Calculated properties

Calculations on amorphous Si55Al40Ti5 oxide with r2SCAN+rVV10 (remark: a learned potential made the glass) yield a material density of 2.510 g/cc, a modulus of elasticity in tension of 82.010 GPa, an average coordination number of the cations of 4.095, a mean bond length ⟨d⟩ of 1.697 Å and an E_form of -3.032 eV atom⁻¹.